BiSr4LiTe3 in Pmmn, No. 59 by r2SCAN with spin-orbit coupling => E_inv (r2SCAN, negative for inverted bands) 1.37 eV
PbSi31 in I-43m by r2SCAN with spin-orbit coupling => E_inv (r2SCAN, negative for inverted bands) 0.55 eV
BiSbTe3 in P2/m, No. 10 by r2SCAN with spin-orbit coupling => E_inv (r2SCAN, negative for inverted bands) -0.27 eV
Bi3AsSe3 in P21/m, No. 11 by r2SCAN with spin-orbit coupling => E_inv (r2SCAN, negative for inverted bands) 0.18 eV